Computed values

Calculations on cubic Mg3NSb (Pm-3m) with r2SCAN yield a lattice constant a of 4.340 Å, a density of 4.238 g/cm³, a mean distance to the nearest neighbour of 2.350 Å, a shortest distance from N to its first shell of neighbours of 2.170 Å and a longest distance from N to its first shell of neighbours of 2.170 Å.

With PBEsol, we obtain for rhombohedral Au4SiP (R-3m) a resistivity times mean free path, ρλ (in the basal plane) of 9.774 10⁻¹⁶ Ω m², a resistivity times mean free path, ρλ (along c) of 11.28 10⁻¹⁶ Ω m², a Poisson's ratio (Hill average) of 0.417, a longitudinal speed of sound in a polycrystal of 3.511 km/s, a transverse speed of sound in a polycrystal of 1.327 km/s and an elastic Debye temperature of 171.7 K.

Calculations on orthorhombic Ti4In intermetallic (Immm) with HSE12 yield a calculated band gap of 0.00 eV.

Calculations on NbCo2Cu (Fm-3m) (+1.5% biaxial strain in the (001) plane) with PBEsol yield a calculated band gap of 0.00 eV.